monolayer SnSe2 stacked on monolayer MoSe2 by r2SCAN+rVV10 with HSE06 band edges → electron barrier from the lower sheet into the upper -1.209 eV